Calculated properties

Compound; System; Theory; Remark; Result
fluorite-type BaF2; neutral F vacancy defect, charge state 0, unpaired electrons: 1; RPA+ on r2SCAN's orbitals; not checked against measurements; energy of formation taking half the total energy of an isolated F2 molecule as the reference 6.73 eV
fluorite-type ThO2; oxygen Frenkel pair; RPA+ on r2SCAN's orbitals; not checked against measurements; E_form for widely separated, fully ionized defects 5.03 eV